Computed values

Q: What does HSE06 give for one H₂O impurity, intact or dissociated to a hydroxyl pair, in a-In-Ga-O (In:Ga = 2:1) (remark: a learned potential made the glass; not checked against measurements, and a related check on crystals missed)?
A: The site-to-site scatter (1σ) next to voids of the energy to dissociate the molecule into two OH groups is 0.39 eV.